DFT results

Within rVV10, a sheet of ZnTe (space group R-3m) (2 layers) is found to have an ionization potential of 5.18 eV. In the lab, ZnTe (F-43m) shows an ionisation energy of 5.79 eV.

the Nb-V-Al compound Nb2V3Al (space group R-3m) was studied in PET-MAD-S 1.6 (machine-learned potential), where its energy of formation equals -0.12 eV per atom.